DFT results

We ran optB88-vdW on tellurium at the sulfur position (TeS) in Cu3AlS4 (I-42m, No. 121) (site fraction 1/16) and found that its D(E) averaged from about 0.4 eV below to about 0.4 eV above E_F is 0.613 states/eV per atom.
When a neutral Cu vacancy (site 2 of 2) in YbCuAl2 (C2/m) (36-atom cell) is calculated with HSE06, the D(E) averaged from about 0.4 eV below to about 0.4 eV above E_F is 0.365 states/eV per atom.
When Hf2STe3 (C2/m) is calculated with rVV10, the D(E) averaged from about 0.4 eV below to about 0.4 eV above E_F is 0.236 states/eV per atom.
When silicon at the aluminum position (SiAl) (12-fold site) in Ti6Ni7Al16 (Fm-3m, No. 225) (site fraction 1/16) is calculated with LDA, the D(E) averaged from about 0.4 eV below to about 0.4 eV above E_F is 0.439 states/eV per atom.
We ran r2SCAN on a neutral gold-on-bismuth antisite defect (AuBi) in Au7Bi (Fm-3m, No. 225) (supercell size: 32 atoms) and found that its D(E) averaged from about 0.4 eV below to about 0.4 eV above E_F is 0.277 states/eV per atom.
We ran rev-vdW-DF2 on HfPt6Al (P4/mmm, No. 123) and found that its D(E) averaged from about 0.4 eV below to about 0.4 eV above E_F is 0.479 states/eV per atom.
We ran HISS on a neutral tin self-interstitial (Sn_i) in ZrTi6Sn4 (R-3m, No. 166) (supercell size: 33 atoms) and found that its D(E) averaged from about 0.4 eV below to about 0.4 eV above E_F is 0.594 states/eV per atom.
When hafnium at the cobalt position (HfCo) in L21 TiCo2Al (site fraction 1/16) is calculated with v2-sregTM, the D(E) averaged from about 0.4 eV below to about 0.4 eV above E_F is 0.452 states/eV per atom, the spin polarization P close to the Fermi level is 58.67 %, the total spin moment per cell is 8.998 Bohr magnetons and the maximum atom-resolved spin moment is 0.979 Bohr magnetons.
When Sc3Zn2Ga (P4/mmm) is calculated with LDA, the D(E) averaged from about 0.4 eV below to about 0.4 eV above E_F is 0.761 states/eV per atom.
When SrAgSi (P6_3/mmc, No. 194) is calculated with HSE06, the D(E) averaged from about 0.4 eV below to about 0.4 eV above E_F is 0.581 states/eV per atom.
We ran rev-vdW-DF2 on TaRhGe (Pnma, No. 62) and found that its D(E) averaged from about 0.4 eV below to about 0.4 eV above E_F is 0.396 states/eV per atom.
We ran r2SCAN+SOC on AlB2 (aluminum diboride) (P6/mmm, No. 191) and found that its D(E) averaged from about 0.4 eV below to about 0.4 eV above E_F is 0.121 states/eV per atom.
We ran r2SCAN on a neutral Ti vacancy in Ti2RuRh (Fm-3m) (32-atom cell) (remark: doubtful) and found that its D(E) averaged from about 0.4 eV below to about 0.4 eV above E_F is 0.773 states/eV per atom.
We ran HSE12s on gold at the titanium position (AuTi) in TiPd2 (I4/mmm, No. 139) (Au doping level: 20%) and found that its D(E) averaged from about 0.4 eV below to about 0.4 eV above E_F is 0.491 states/eV per atom.
When arsenic at the niobium position (AsNb) in A15 Nb3Te (As doping level: 2.08%) is calculated with r2SCAN, the D(E) averaged from about 0.4 eV below to about 0.4 eV above E_F is 0.523 states/eV per atom.
We ran r2SCAN+rVV10 on calcium at the scandium position (CaSc) (site 1 of 2) in YSc3Sb4 (Cmmm, No. 65) (site fraction 1/12) and found that its D(E) averaged from about 0.4 eV below to about 0.4 eV above E_F is 0.161 states/eV per atom.